Computed values

Compound & Symmetry & Case & Theory & Result \\
\hline
orthorhombic YPd$_4$P$_2$ & Cmmm & - & r2SCAN meta-GGA & absorption of a small sphere in water (400 to 700 nm) 20 μm²/μm³; absorption of a small sphere in water (700 to 1350 nm) 5.8 μm²/μm³ \\
orthorhombic PbSn$_3$Te$_4$ & Cmmm & Mössbauer hyperfine parameters of 119Sn & r2SCAN+rVV10 & mean isomer shift against CaSnO3 or SnO2 3.54 mm/s \\
monoclinic AgInGa$_2$ & P2$_1$/m & - & r2SCAN meta-GGA & nearest neighbours (Ga–Ga) 2.62 Å; nearest neighbours (Ag–In) 2.67 Å \\
Ba6AgAu2N & R3 & - & r2SCAN meta-GGA & mean Bader basin volume (Ba) 37.7 Å³; mean Bader basin volume (Ag) 47.6 Å³; mean Bader basin volume (Au) 50.4 Å³; mean Bader basin volume (N) 22.2 Å³ \\
tetragonal SrCu$_9$Al$_4$ & I4/mcm & - & r2SCAN meta-GGA & volume 14 Å³/atom \\
tetragonal PdBiSb & P4/nmm & - & r2SCAN+rVV10 & resistivity times mean free path along worst axis 23.9 ×10⁻¹⁶ Ω m² \\
triclinic C$_6$H$_{18}$B$_{10}$O$_2$ & P$\bar{1}$ & - & r2SCAN+rVV10 & electrons per atom (filled shells, C 2p) 2.8; band centre from the valence band top (filled shells, C 2p) -4.61 eV; electrons per atom (filled shells, H 1s) 0.8; band centre from the valence band top (filled shells, H 1s) -3.72 eV; electrons per atom (filled shells, B 2p) 2.2; band centre from the valence band top (filled shells, B 2p) -3.47 eV \\
triclinic CoIn$_2$ & P$\bar{1}$ & - & r2SCAN meta-GGA & net moment 0.2 μB/atom \\
Mo2Pd3Pt4 & C2/m & - & r2SCAN meta-GGA & wavelength (dip in reflectance) 700 nm; reflectance (dip in reflectance) 63 % \\
monoclinic BaMg$_9$Ga$_3$ & C2/m & - & r2SCAN meta-GGA & nearest neighbours (Mg–Ga) 2.86 Å; nearest neighbours (Mg–Mg) 2.96 Å; nearest neighbours (Ba–Mg) 3.56 Å \\
orthorhombic Hf$_5$ZrZn$_6$ & Immm & - & r2SCAN meta-GGA & absorption of a small sphere in water (400 to 700 nm) 13 μm²/μm³; absorption of a small sphere in water (700 to 1350 nm) 4.0 μm²/μm³ \\
trigonal Ti$_2$N & P$\bar{3}$m1 & - & r2SCAN meta-GGA & mean Bader charge (Ti) 0.94 e; mean Bader charge (N) -1.87 e \\
Mg3Zn2 & Immm & - & r2SCAN meta-GGA & permittivity at 633 nm (ε1) -30; permittivity at 633 nm (ε2) 30 \\
MgTi5Co4 & P4/mmm & - & r2SCAN meta-GGA & volume 15 Å³/atom \\
orthorhombic La$_3$Ni$_3$Si$_7$ & Amm2 & - & r2SCAN meta-GGA & permittivity at 633 nm (ε1) -0.98; permittivity at 633 nm (ε2) 20 \\
hexagonal SrCuAg & P$\bar{6}$m2 & - & r2SCAN meta-GGA & electrons per atom (filled shells, Cu 3d) 9.9; band centre from the Fermi level (filled shells, Cu 3d) -2.66 eV; electrons per atom (filled shells, Ag 4d) 9.9; band centre from the Fermi level (filled shells, Ag 4d) -5.24 eV \\